formula & space group & case & functional & result \\
\hline
In$_{5}$GaAs$_{3}$Sb$_{3}$ & #25 & - & PET-OMat-S (machine-learned potential) & elastic Debye temperature 210.5 K \\
SnGeO$_{3}$ & #63 & - & MACE-MPA-0 (machine-learned potential) & shear modulus (Hill average) 21.86 GPa; Young's modulus (Hill average) 55.67 GPa; Poisson's ratio (Hill average) 0.273; longitudinal speed of sound in a polycrystal 3.578 km/s; transverse speed of sound in a polycrystal 1.998 km/s; elastic Debye temperature 271.5 K \\
CuZn$_{2}$Ge & #194 & - & MACE-MPA-0 (machine-learned potential) & bulk modulus 84 GPa \\
wolframite-type NiMoO$_{4}$ & #13 & under 5 GPa pressure & PBEsol+DMFT & largest lasting moment of a d shell in the paramagnet 1.821 μB; largest instantaneous moment of a d shell 1.876 μB \\